Simulation summary

HSE06 hybrid DFT predicts that a vacancy of Ga in zinc-blende GaP in F-43m (in its lowest form at each charge) (remark: not checked against measurements) has a min eig(P_ij), elastic dipole tensor, q = -2, E_F − E_VBM = 0 (positive for expansion) of -9.7 eV, a middle eigenvalue of the elastic dipole tensor, charge state -2, E_F at the valence band maximum (positive for lattice expansion) of -3.7 eV and a largest elastic dipole eigenvalue at charge -2, Fermi energy at the valence-band maximum (positive if the lattice expands) of -3.7 eV. RPBE predicts that the point defect Re_{Al} in L12 Al₃Sc in Pm3̄m (remark: not checked against measurements) has an algebraically smallest eigenvalue of P_ij, the elastic dipole tensor (positive if the crystal expands) of -1.5 eV, an intermediate principal elastic dipole component (sign convention: positive = expansive) of -1.5 eV and a largest eigenvalue of the defect force-dipole tensor (positive when the defect expands the lattice) of 0.7 eV. r2SCAN meta-GGA gives the B_{C}-Hᵢ complex in C in Fd3̄m (most favourable atomic arrangement for each defect charge) (remark: the pair may not be bound) a min eig(P_ij), elastic dipole tensor, q = -1, E_F − E_VBM = 0 (positive for expansion) of 8.6 eV, a middle eigenvalue of the elastic dipole tensor, charge state -1, E_F at the valence band maximum (positive for lattice expansion) of 8.7 eV and a largest elastic dipole eigenvalue at charge -1, Fermi energy at the valence-band maximum (positive if the lattice expands) of 39.5 eV. DD-r²SCAN predicts that the Cl_{O}-F_{O} complex in monoclinic O₂Zr in P2₁/c (most favourable atomic arrangement for each defect charge) (remark: the supercell may bias an open shell's anisotropy; not checked against measurements) has a min eig(P_ij), elastic dipole tensor, q = +1, E_F − E_VBM = 0 (positive for expansion) of 1.6 eV, a middle eigenvalue of the elastic dipole tensor, charge state +1, E_F at the valence band maximum (positive for lattice expansion) of 6.6 eV and a largest elastic dipole eigenvalue at charge +1, Fermi energy at the valence-band maximum (positive if the lattice expands) of 17.8 eV. r2SCAN meta-GGA gives the B_{Mg}-B_{Mg} complex in B1 MgO (most favourable atomic arrangement for each defect charge) (remark: not checked against measurements) a lowest principal value of the force dipole tensor at defect charge q = 0 (positive when it dilates the crystal) of -8.2 eV, a median of the three elastic dipole tensor eigenvalues for the defect with charge 0 (positive when the crystal tends to expand) of -3.1 eV and a largest eigenvalue of the defect force-dipole tensor at charge 0 (positive when the defect expands the lattice) of 20.2 eV. DD-r²SCAN predicts that the V_{Hf}-V_{O} complex in baddeleyite-type HfO₂ (most favourable atomic arrangement for each defect charge) (remark: not checked against measurements) has a min eig(P_ij), elastic dipole tensor, q = -2, E_F − E_VBM = 0 (positive for expansion) of 1.6 eV, a middle eigenvalue of the elastic dipole tensor, charge state -2, E_F at the valence band maximum (positive for lattice expansion) of 3.8 eV and a largest elastic dipole eigenvalue at charge -2, Fermi energy at the valence-band maximum (positive if the lattice expands) of 11.8 eV. DD-r²SCAN predicts that the point defect Hf_{Al} in corundum (Al₂O₃) (most favourable atomic arrangement for each defect charge) (remark: not checked against measurements) has a min eig(P_ij), elastic dipole tensor, q = -1, E_F − E_VBM = 0 (positive for expansion) of 15.3 eV, a middle eigenvalue of the elastic dipole tensor, charge state -1, E_F at the valence band maximum (positive for lattice expansion) of 36.3 eV and a largest elastic dipole eigenvalue at charge -1, Fermi energy at the valence-band maximum (positive if the lattice expands) of 36.3 eV. HSE06 hybrid DFT predicts that the Li_{Al}-V_{N} complex in wurtzite AlN in P6₃mc (most favourable atomic arrangement for each defect charge) (remark: not checked against measurements) has a lowest principal value of the force dipole tensor at defect charge q = 0 (positive when it dilates the crystal) of 3.9 eV, a median of the three elastic dipole tensor eigenvalues for the defect with charge 0 (positive when the crystal tends to expand) of 6.0 eV and a largest eigenvalue of the defect force-dipole tensor at charge 0 (positive when the defect expands the lattice) of 6.8 eV. r2SCAN meta-GGA gives a vacancy of La next to a vacancy of O in hexagonal La2O3 in P-3m1 (in its lowest form at each charge) (remark: the supercell may bias an open shell's anisotropy; not checked against measurements) a min eig(P_ij), elastic dipole tensor, q = -2, E_F − E_VBM = 0 (positive for expansion) of 3.2 eV, a middle eigenvalue of the elastic dipole tensor, charge state -2, E_F at the valence band maximum (positive for lattice expansion) of 7.3 eV and a largest elastic dipole eigenvalue at charge -2, Fermi energy at the valence-band maximum (positive if the lattice expands) of 8.6 eV. HSE06 hybrid DFT predicts that Au on Si's site in diamond cubic Si in Fd-3m (in its lowest form at each charge) (remark: the spin is unsure) has a min eig(P_ij), elastic dipole tensor, q = +1, E_F − E_VBM = 0 (positive for expansion) of -3.3 eV, a middle eigenvalue of the elastic dipole tensor, charge state +1, E_F at the valence band maximum (positive for lattice expansion) of -3.3 eV and a largest elastic dipole eigenvalue at charge +1, Fermi energy at the valence-band maximum (positive if the lattice expands) of 11.2 eV. r2SCAN meta-GGA gives the point defect Cu_{Ga} in wurtzite GaN (most favourable atomic arrangement for each defect charge) (remark: not checked against measurements) a min eig(P_ij), elastic dipole tensor, q = +1, E_F − E_VBM = 0 (positive for expansion) of -1.2 eV, a middle eigenvalue of the elastic dipole tensor, charge state +1, E_F at the valence band maximum (positive for lattice expansion) of 1.2 eV and a largest elastic dipole eigenvalue at charge +1, Fermi energy at the valence-band maximum (positive if the lattice expands) of 1.2 eV. r2SCAN meta-GGA predicts that the F_{C}-Fᵢ complex in 4H-CSi (most favourable atomic arrangement for each defect charge) (remark: not checked against measurements) has a min eig(P_ij), elastic dipole tensor, q = +1, E_F − E_VBM = 0 (positive for expansion) of 10.7 eV, a middle eigenvalue of the elastic dipole tensor, charge state +1, E_F at the valence band maximum (positive for lattice expansion) of 13.5 eV and a largest elastic dipole eigenvalue at charge +1, Fermi energy at the valence-band maximum (positive if the lattice expands) of 23.4 eV. DD-r²SCAN predicts that C on N's site next to P on Si's site in β-Si3N4 in P63/m (in its lowest form at each charge) (remark: the pair may not be bound; not checked against measurements) has a min eig(P_ij), elastic dipole tensor, q = -2, E_F − E_VBM = 0 (positive for expansion) of 4.3 eV, a middle eigenvalue of the elastic dipole tensor, charge state -2, E_F at the valence band maximum (positive for lattice expansion) of 5.1 eV and a largest elastic dipole eigenvalue at charge -2, Fermi energy at the valence-band maximum (positive if the lattice expands) of 18.6 eV. DFT (PBEsol) predicts that the point defect Heᵢ in C54-Si₂Ti (most stable configuration on the diffusion path) (remark: a rival form or path lies close; not checked against measurements) has an algebraically smallest eigenvalue of P_ij, the elastic dipole tensor (positive if the crystal expands) of 6.8 eV, an intermediate principal elastic dipole component (sign convention: positive = expansive) of 9.2 eV and a largest eigenvalue of the defect force-dipole tensor (positive when the defect expands the lattice) of 11.8 eV. RPBE gives the point defect Au_{Mo} in alpha-MoSi₂ in I4/mmm (remark: not checked against measurements) an algebraically smallest eigenvalue of P_ij, the elastic dipole tensor (positive if the crystal expands) of 4.3 eV, an intermediate principal elastic dipole component (sign convention: positive = expansive) of 10.5 eV and a largest eigenvalue of the defect force-dipole tensor (positive when the defect expands the lattice) of 10.5 eV. DFT (PBEsol) predicts that the point defect Bᵢ in anatase O₂Ti in I4₁/amd (most stable configuration on the diffusion path) (remark: not checked against measurements) has a min eig(P_ij), elastic dipole tensor, q = +3, E_F − E_VBM = 0 (positive for expansion) of 9.1 eV, a middle eigenvalue of the elastic dipole tensor, charge state +3, E_F at the valence band maximum (positive for lattice expansion) of 10.6 eV and a largest elastic dipole eigenvalue at charge +3, Fermi energy at the valence-band maximum (positive if the lattice expands) of 11.0 eV.